First-principles data

[PBEsol ΔSCF on r²SCAN+rVV10 geometries] bare, unpassivated (100) TiN, O atom (bonded to C, and to Ti of the surface) of intact adsorbed HCHO, coverage 0.86 per nm² (remark: its lab check passed, but had no case like this): BE(O 1s) relative to the Fermi edge with single-line experimental calibration = 530.64 eV